Simulation summary

VZrHf2N4 (P-6m2) | DFT (r2SCAN) | ΔE_f: -1.58 eV per atom
Cd2HgS2Se (R3m) | PET-OMAD-S (machine-learned potential) | ΔE_f: -0.47 eV per atom
ordered CsK0.5Rb0.5Se0.75S0.25 (Fmm2) | GAM | ΔE_f: -0.89 eV per atom
SnWPt2S4Se4 (C2/m) | vdW-DF-cx (remark: doubtful: it includes the strain energy of another functional's geometry) | ΔE_f: -0.42 eV per atom
Ga2Cu4Zr3 (P-62m) | DFT-LDA | ΔE_f: -0.42 eV per atom
InAlS3 (R3m) | r²SCAN+D3(BJ) | ΔE_f: -1.04 eV per atom
ordered Fr3TeSe0.5S0.5 (P3) | hybrid DFT (HSE06) | ΔE_f: -1.03 eV per atom
ordered ZrW0.5Mo0.5 (P4mm) | r²SCAN+SOC | ΔE_f: 0.06 eV per atom
ordered In0.75Ga0.25P0.25As0.75 (Amm2) | hybrid DFT (HSE06) | ΔE_f: -0.35 eV per atom
Cu2YMg (P4/mmm) | hybrid DFT (HSE06) (remark: doubtful: it includes the strain energy of another functional's geometry) | ΔE_f: -0.13 eV per atom
Ti2Ta (Cmmm) | BLYP (remark: doubtful: it includes the strain energy of another functional's geometry) | ΔE_f: 0.10 eV per atom
MgNaSb (P4/nmm) | SCAN (remark: doubtful: it includes the strain energy of another functional's geometry) | ΔE_f: -0.58 eV per atom